Computed values

Compound; Space group; System; Theory; Remark; Result; experimental value
Ni2Pd3Au; Cmmm, orthorhombic; -; GGA-PBEsol; -; "electronic density of states near the Fermi level (within about 0.4 eV) 1.472 states/eV per atom; spin polarization P close to the Fermi level -49.10 %; maximum site-projected spin moment 0.735 μ_B"; -
ordered Ba0.5Ca0.5O2; Cmmm, orthorhombic; 1/1 SL; r²SCAN; -; cell volume per atom 14.6 A^3/atom; -
In4HgSeTeS; P2/m, monoclinic; 1/1 SL; GGA-PBEsol; -; electronic density of states near the Fermi level (within about 0.4 eV) 0.346 states/eV per atom; -
CuAl; Pm-3m, cubic; -; RPA@r2SCAN; -; ΔEf -0.12 eV/atom; CuAl (C2/m): formation enthalpy -9.8 kcal/mol (298 K)
Co2Al2Ge; P-3m1, trigonal; -; r²SCAN; -; electronic density of states near the Fermi level (within about 0.4 eV) 0.589 states/eV per atom; -
Ga2SnBi2; I4/mmm; -; PET-OMAD-S (machine-learned potential); -; ΔEf 0.08 eV/atom; -
ZrHf2Se; Cmcm, orthorhombic; -; r²SCAN; -; ΔEf -0.70 eV/atom; -
tetragonal yttrium niobate; -; -; SevenNet-0 (machine-learned potential); -; ΔEf -3.13 eV/atom; -
Sc2NiPd; P4/mmm, tetragonal; 1/1 SL; WC+SOC; -; electronic density of states near the Fermi level (within about 0.4 eV) 0.711 states/eV per atom; -
ZnSnGePAs; P1; -; HSE; -; ΔEf -0.07 eV/atom; -
WS2; R-3m; -; r2SCAN+D3(BJ); -; "density 7.655 g/cm^3; average nearest-neighbor distance 2.416 Å; length of lattice vector a 3.203 Å; unit-cell edge length c 18.16 Å; mean nearest-neighbour (NN) distance of tungsten for a coordination number of 6 2.416 Å"; WS2 (hexagonal, P63/mmc): density 7.5 g/cm³ (298 K)
Y2Co3RuSi4; P-4m2, tetragonal; -; HSE; doubtful; maximum site-projected spin moment 0.793 μ_B; -
Y2PtAl; Amm2, orthorhombic; -; HSE; -; calculated E_gap 0.00 eV; -
Fe4InGa; P-3m1; 1 + 1 superlattice; PET-OMat-S (machine-learned potential); -; "G_VRH 51.27 GPa; isotropic Young's modulus in the Voigt–Reuss–Hill (VRH) scheme 135.5 GPa; elastic stiffness constant C11 237.2 GPa; elastic stiffness constant C12 82.65 GPa; elastic stiffness constant C13 68.19 GPa; elastic stiffness constant C33 228.6 GPa"; -
HfTiGe2O8; I-4, tetragonal; 1/1 SL; r²SCAN; -; "strong-absorption onset (α = 10 μm⁻¹) 3.175 eV; spectral reflectance at 589 nm 16.44 %; real refractive index (589 nm) 2.364; extinction coefficient at 589 nm 0.000; real refractive index (193 nm) 2.254; extinction coefficient at 193 nm 1.177"; -
hexagonal tungsten carbide; P-6m2, hexagonal; -; SCAN; -; electronic density of states near the Fermi level (within about 0.4 eV) 0.148 states/eV per atom; -
BaAgS2; Cmcm; -; HSE12+SOC; -; cell volume per atom 26.4 A^3/atom; -
Am2O2BrCl; P21/m, monoclinic; 2/2 SL; GGA-PBEsol; -; ΔEf -2.73 eV/atom; -
Ag2B; P63/mmc, hexagonal; -; HISS; -; electronic density of states near the Fermi level (within about 0.4 eV) 0.269 states/eV per atom; -
YAgSi; P63/mmc; -; GGA-PBEsol; -; ΔEf -0.62 eV/atom; -
BaPtInGe2; I4mm, tetragonal; -; DFT-LDA; -; cell volume per atom 22.3 A^3/atom; -
RuCo; Pmma; -; RPA@PBEsol; doubtful: it includes the strain energy of another functional's geometry; ΔEf 0.15 eV/atom; -
Co2Ir2Rh; P4/n, tetragonal; 2/2 SL; PBEsol+DMFT; -; "largest local d moment surviving at long times in the paramagnet 0.818 μ_B; instantaneous d-shell moment (maximum over sites) 1.666 μ_B; quasiparticle mass renormalisation 1.922"; -
Pb2Bi2S5; -; freestanding sheet, bilayer, 180° twist, S above subsurface S; TASK; -; electron affinity χ 4.66 eV; -
Ga2TeSe; -; sheet, two layers, turned 180°, Se over Te; r2SCAN+D3(BJ); -; bilayer binding energy 0.161 J m⁻²; -
Cd2TeSSe4; C2/m; 2 + 2 superlattice; HSE; doubtful: it includes the strain energy of another functional's geometry; ΔEf -0.11 eV/atom; -
GaTeSiAs; -; sheet, two layers, parallel, Te over Te; SevenNet-0+D3(BJ) (machine-learned potential); -; bilayer binding energy 0.314 J m⁻²; -
ordered PdIn1.5Ga0.5; Pn-3m, cubic; -; PET-MAD-S 1.6 (machine-learned potential); -; cell volume per atom 20.9 A^3/atom; -
SnAt2; -; sheet, two layers, turned 180°, At over Sn; rVV10; -; ionization potential (IP) 5.53 eV; -
WBC; P2/c, monoclinic; 2/2 SL; r²SCAN; -; electronic density of states near the Fermi level (within about 0.4 eV) 0.319 states/eV per atom; -
La2Rh4Si4ON; P4/mmm, tetragonal; 1/1 SL; SCAN; doubtful: it includes the strain energy of another functional's geometry; ΔEf -1.47 eV/atom; -
Y2CuAgO4; P-6m2, hexagonal; 1/1 SL; MACE-MPA-0 (machine-learned potential); -; ΔEf -2.46 eV/atom; -